crystal, system, functional, remark, result
V_O–S complex near the a-Al2O3/a-InGaZnO4 interface, 0.2 Å into the amorphous InGaZnO4 from interface 1, r2SCAN, one site in one model; a metastable level in HSE06; the glass itself may hold the carrier; the same calculation in HSE06 missed its lab check, (+3/+2) charge transition level above the VBM of amorphous InGaZnO4 0.43 eV; (+1/0) charge transition level above the VBM of amorphous InGaZnO4 0.84 eV
"substitutional N on the O site near the a-SiO2/a-InGaZnO4 interface, model 2", 1.5 Å into the amorphous InGaZnO4 from interface 1, r2SCAN, one site in one model; one charge is only metastable; the glass itself may hold the carrier; the same calculation in HSE06 missed its lab check, (0/-1) charge transition level above the VBM of amorphous InGaZnO4 2.01 eV